DFT results

Compound	Case	Theory	Remark	Areal density of O(film)–Ir(electrode) contacts [per nm²]	Minimum d(O–Ir) across the interface (film O, electrode Ir) [Å]	Average O(film)–Ir(electrode) bond length [Å]	Areal density of K(film)–Ir(electrode) contacts [per nm²]	Minimum d(K–Ir) across the interface (film K, electrode Ir) [Å]	Average K(film)–Ir(electrode) bond length [Å]
a shorted capacitor of tetragonal (P4mm) KNbO3 (001) between Ir-ended IrAl(001) electrodes	17 cation planes thick, ending in KO, CsCl-type IrAl strained to fit the film, abrupt single-domain model, at the interface that the polarization points away from	r2SCAN+rVV10	not checked against measurements; the electrode is strained by up to 6.1%	6.3	2.00	2.00	31.7	2.66	3.49